DFT results

compound; symmetry; theory; remark; mixing enthalpy with respect to Cmcm Sr₂Ga₃ and Cmcm Sr₂Al₃ [meV atom⁻¹]
orthorhombic ordered Sr₂Al₀.₅Ga₂.₅; Amm2; SG4; doubtful: the cell and its end members may not have kept one structure; -3.906
Sr4Al3Ga3; Amm2; PET-OMAD-S (machine-learned potential); doubtful: the cell and its end members may not have kept one structure; -4.501
Sr4Al5Ga; Amm2; SG4; doubtful: the cell and its end members may not have kept one structure; 7.160